First-principles data

According to HSE06+D3, SiTe [Pnma] has a ΔEf of 0.2 eV per atom. According to DFT (r2SCAN), Re8RuOs [C2] has a mean atomic volume of 14 Å^3/atom. According to DFT (r2SCAN), KCuAl₂Te₄ [I4₁/acd] has a density ρ of 4.16 g/cm^3, a ΔE vs. competing phases of 111 meV atom⁻¹ and a cohesive energy per atom of 3.21 eV per atom. When GaN (wurtzite, P63mc) is measured, the thermal conductivity is 225 W/(m K) (along c, low defect density, natural isotopes). According to DFT (r2SCAN), 4H-GaN [P63mc] (temperature: 300) has a c-axis phonon thermal conductivity κph at T = 300 K (Boltzmann transport equation, r²SCAN meta-GGA) of 162.89 W/(m K). At the DFT (r2SCAN) level, the (210) surface of Al4SnTe4 [Pa-3] shows a surface energy σ of 0.5 J m-2. According to DFT (r2SCAN), Th₂Ta₂ON₄S₂ [I4/mmm] has a density ρ of 8.59 g/cm^3, a ΔE vs. competing phases of 23 meV atom⁻¹ and a cohesive energy per atom of 7.13 eV per atom. At the r2SCAN+U, with HSE06's ε∞ level, BaSr₃Mn₄O₁₂ [R3̄m] shows a static dielectric constant κ of 201. According to DFT (r2SCAN), Zr₃GaB [Pm3̄m] has a theoretical E_gap of 0.0 eV. At the DFT (r2SCAN) level, ScAu₄ [I4/m] shows a r2SCAN resistivity of a square wire of width 8 nm at 300 K of 27.5 μΩ-cm. At the r2SCAN+U level, Mg4MnO5 [I4/m] (remark: without scattering by spins) shows a κph,a (300 K, r2SCAN+U BTE) of 19.48 W/(m K), a r2SCAN+U phonon thermal conductivity in the b direction at 300 K from the Boltzmann transport equation of 19.48 W/(m K), a κph ∥ c (300 K, BTE, r2SCAN with Hubbard U) of 18.78 W/(m K), a largest eigenvalue of κ_lat (r2SCAN+U, phonon BTE, T = 300 K) of 19.48 W/(m K) and an average κL at 300 K without isotope scattering (r2SCAN+U, phonon BTE) of 19.75 W/(m K). At the DFT (r2SCAN) level, KBiTi2O6 [R3] shows a net magnetization of 0.0 μ_B/atom. At the r2SCAN+rVV10 level, TiNb₂ (111̄) [P2₁/m] shows an electron work function of 4.6 eV. At the r2SCAN+rVV10 level, Ca₃SnSe₂S₂ [P4/mmm] shows a density ρ of 3.88 g/cm^3, a ΔE vs. competing phases of 45 meV atom⁻¹ and a cohesive energy per atom of 4.61 eV per atom. At the r2SCAN+rVV10 level, CsAgIn2Te4 [C2/c] shows a theoretical E_gap of 1.2 eV. At the DFT (r2SCAN) level, V₂PdAu₂N [P3̄m1] shows a theoretical E_gap of 0.0 eV. At the r2SCAN+U level, the (100) surface of NiTa2O6 [P42/mnm] shows a surface energy σ of 1.3 J m-2. According to DFT (r2SCAN), Mg₄Hg₂CdGa (101) [I4/mcm] has an electron work function of 3.9 eV. According to DFT (r2SCAN), WMo₂Tc (210) [Fm3̄m] has a surface energy σ of 3.3 J m-2. According to r2SCAN, from the optical spectrum, Ti₂O₂N [C2/c] has an ωp,intra of 3.18 eV. At the hybrid DFT (HSE06) level, Li₂BaY₂Sc₂Te₆ [R3̄m] shows a theoretical E_gap of 0.0 eV. According to DFT (r2SCAN), Na₆LiSc₁₄As₇S₁₄ [R3̄] has a net magnetization of 0.0 μ_B/atom. According to r2SCAN+rVV10, Al5Se8 [R-3m] has a density ρ of 4.50 g/cm^3, a ΔE vs. competing phases of 105 meV atom⁻¹, a cohesive energy per atom of 3.96 eV per atom and a DOS at the Fermi level of 0.49 per eV per atom. According to r2SCAN+rVV10, CsAlBi₄ [Pnma] has a bulk modulus K of 23 GPa. At the Meep, on r2SCAN+rVV10 level, Te₃Se [C2/m] shows a wire-grid polarizer extinction ratio at 365 nm of 19.6 dB and a wire-grid polarizer transmittance at 365 nm of 81 %. According to r2SCAN+rVV10, Fe₂AlGe₂ [P3m1] has a largest site-resolved magnetic moment of 2.16 Bohr magnetons, a μ_0M_s of 0.00 T, a Fermi-level spin polarization magnitude of 0.00 % and a lowest energy among non-FM spin configurations, referenced to FM of -93 meV per magnetic atom. According to r2SCAN+rVV10, zinc-blende cadmium sulfide has a net magnetization of 0.0 μ_B/atom. According to Boltzmann equation in r2SCAN+U, with F's mass set to 59, CuBe₄O₄F [P3̄m1] (temperature: 300, grain: 20, mass of: F, mass: 59.0) has a fraction of κL due to wave-like tunneling at 300 K from the r2SCAN+U Boltzmann transport equation with one element's atomic mass altered of 0.15 %, a relative contribution of four-phonon processes to the scattering of heat-carrying modes at 300 K, from the r²SCAN+U Boltzmann transport equation with the atomic mass of one element modified of 9.4 %, a phonon mean free path at 50% cumulative lattice thermal conductivity at 300 K (BTE, r2SCAN+U, one element's mass changed) of 61.7 nm, a κL along a at 300 K (r2SCAN+U BTE, one element's mass changed) of 133.02 W/(m K), a κ_lat,b(300 K) from r²SCAN+U BTE calculations with the mass of one atomic species changed of 133.02 W/(m K) and a c-axis lattice thermal conductivity at 300 K from the Boltzmann transport equation in r2SCAN+U with the atomic mass of one element modified of 54.56 W/(m K). According to r2SCAN+rVV10, Sc5SbTe5 [C2/m] has a modulus of rigidity of 38 GPa and a Young's modulus of elasticity of 94 GPa. According to vdW-DF3-opt2, La₂AsI₂ [R3̄m] has a net magnetization of 0.0 μ_B/atom. According to DFT (r2SCAN), boron oxyfluoride (021) [Pnma] has a surface energy σ of 0.1 J m-2. According to hybrid DFT (HSE06), orthorhombic perovskite lanthanum scandate has a ΔEf of -3.7 eV per atom. According to r2SCAN+rVV10, MoSCl [F4̄3m] (temperature: 300) has a κL along the highest-κ direction at 300 K (r2SCAN, BTE) of 7.80 W/(m K), a direction-averaged phonon thermal conductivity of the isotopically pure crystal at 300 K from the Boltzmann transport equation with r2SCAN of 8.09 W/(m K), a four-phonon scattering fraction for heat-carrying modes at 300 K from the Boltzmann transport equation with r2SCAN of 2.0 %, a cutoff MFP giving half of the total lattice thermal conductivity at 300 K by the BTE with the r2SCAN meta-GGA of 73.6 nm, an aa component of the lattice thermal conductivity tensor at 300 K (BTE with r2SCAN force constants) of 7.80 W/(m K) and a b-axis lattice thermal conductivity at 300 K from the Boltzmann transport equation with r2SCAN of 7.80 W/(m K).